First-principles data

[HSE] AcPtSb (space group F-43m): calculated Eg^dir = 0.06 eV
[r²SCAN+U+rVV10] Mn3O5 (space group C2/c): formation energy per atom = -1.9 eV atom⁻¹
[r²SCAN] Mg3NiS4 (space group R-3m) (remark: the magnetic order is undecided): net magnetic moment μ = 0.2 Bohr magnetons per atom
[r²SCAN] EuAg5 (space group P6/mmm): crystal density = 9.02 g/cm^3, signed distance to the hull of all other phases (positive above) = -8 meV per atom, atomisation energy per atom = 2.92 eV atom⁻¹, density of states at the Fermi energy = 0.47 per eV per atom
[the RPA on formation and cohesion (on PBEsol's orbitals)] KAuO2 (space group Cmcm): RPA formation energy = -0.83 eV atom⁻¹, E_coh (RPA) = 3.04 eV atom⁻¹
[r²SCAN+rVV10] MnF3 (space group C2/c): largest atomic magnetic moment = 3.31 Bohr magnetons, spontaneous magnetization = 0.94 T, absolute value of the spin polarization at EF = 100 %, E(lowest non-FM order) − E(FM) = 21 meV per magnetic atom [experiment: ordered moment = 4 μB (monoclinic, for Mn, 4.2 K)]
[r²SCAN+U] Sr4Ni3O9 (space group Imm2): formation energy per atom = -2.1 eV atom⁻¹
[r²SCAN+U] Ac2NiCoO6 (space group P4/mmm): largest atomic magnetic moment = 1.88 Bohr magnetons, spontaneous magnetization = 0.29 T, absolute value of the spin polarization at EF = 100 %, E(lowest non-FM order) − E(FM) = 41 meV per magnetic atom
[r²SCAN] TlCa2SbTe4 (space group Cmmm): formation energy per atom = -1.1 eV atom⁻¹
[r²SCAN] YNiF7 (space group P2_1): average volume per atom = 13 Å³ per atom
[r²SCAN] IrIn2 (space group Fddd): average volume per atom = 20 Å³ per atom
[GGA-PBE] Hf2SnS6 (space group P-3m1): formation energy per atom = -1.2 eV atom⁻¹